DFT results

Crystal; Symmetry; Case; Theory; Remark; Result
Al3Sc; Pm-3m; dissolved Na, rich limits set by the pure elements or spontaneous vacancies, ignoring other compounds; optB86b-vdW on r2SCAN geometries; the same calculation in r2SCAN missed its lab check; "Al-rich equilibrium activation enthalpy of diffusion via V_Al, with its most stable site as the zero of energy 3.49 eV; Sc-rich equilibrium activation enthalpy of diffusion via V_Al, with its most stable site as the zero of energy 1.77 eV"
CuAl2; I4/mcm; dissolved Fe, rich limits set by the pure elements or spontaneous vacancies, ignoring other compounds; optB86b-vdW on r2SCAN geometries; "the same calculation in r2SCAN missed its lab check; this route is in doubt"; "Cu-rich equilibrium activation enthalpy of diffusion via V_Al, with its most stable site as the zero of energy 2.77 eV; Al-rich equilibrium activation enthalpy of diffusion via V_Al, with its most stable site as the zero of energy 3.73 eV"
AlNi; Pm3̄m; solute Au atoms, rich limits set by the pure elements or spontaneous vacancies, ignoring other compounds; DFT-r2SCAN; this method missed its lab check; "Ni-rich equilibrium activation enthalpy of diffusion via V_Al, with its most stable site as the zero of energy 3.26 eV; Al-rich equilibrium activation enthalpy of diffusion via V_Al, with its most stable site as the zero of energy 5.43 eV"
RuAl; Pm-3m; dissolved Pd, rich limits set by the pure elements or spontaneous vacancies, ignoring other compounds; RPBE on r2SCAN geometries; "the same calculation in r2SCAN missed its lab check; this route is in doubt"; "Ru-rich equilibrium activation enthalpy of diffusion via V_Al, with its most stable site as the zero of energy 6.62 eV; Al-rich equilibrium activation enthalpy of diffusion via V_Al, with its most stable site as the zero of energy 10.42 eV"
Al₃Ti; I4/mmm; solute Au atoms, rich limits set by the pure elements or spontaneous vacancies, ignoring other compounds; PBEsol on r2SCAN geometries; "the same calculation in r2SCAN missed its lab check; this route is in doubt"; "Ti-rich equilibrium activation enthalpy of diffusion via V_Al, with its most stable site as the zero of energy 3.00 eV; Al-rich equilibrium activation enthalpy of diffusion via V_Al, with its most stable site as the zero of energy 3.69 eV"